Formula; Space group; System; Theory; Formation energy with Fermi level in mid gap [eV]
chalcopyrite MgSiP2; I-42d; V on Mg's site, in the growth that favours it most; r2SCAN with HSE06 band edges; 1.25